Computed values

DFT-LDA gives InGa2AlP3As [Cm] an alloy formation enthalpy from the R3m parent compounds Ga3AlP3As and In3AlP3As of 12.66 meV atom⁻¹.